DFT results

At the r2SCAN + SOC level, electron transport in delafossite AgGaO₂ (R3̄m) (remark: The undoped crystal's own electrons and holes change the coefficient by 10 μV/K or more up to 10¹⁸ per cm³ at 900 K, and the second set's often at heavier doping and lower temperature too. Those values hang on the gap, and on giving electrons and holes the same relaxation time. r2SCAN usually makes a gap too narrow. HSE06 gives these bands a gap of 2.01 eV) shows a 300 K Seebeck coefficient when doped to 1e+18 carriers per cubic centimeter of -367 uV/K, a 300 K Seebeck coefficient when doped to 1e+19 carriers per cubic centimeter of -180 uV/K and a 300 K Seebeck coefficient when doped to 1e+20 carriers per cubic centimeter of -54 uV/K.